Computed values

Zn diffusion along the Σ3 (111)[1-10] symmetric tilt grain boundary in fcc Cu was studied in GGA-PBEsol (remark: the same calculation in r2SCAN missed its lab check), where its energy of substitutional Zn relative to the lowest-energy Zn configuration there equals 0.00 eV and its energy of the Zn_Cu–V_Cu pair relative to the most stable Zn state there equals 1.19 eV.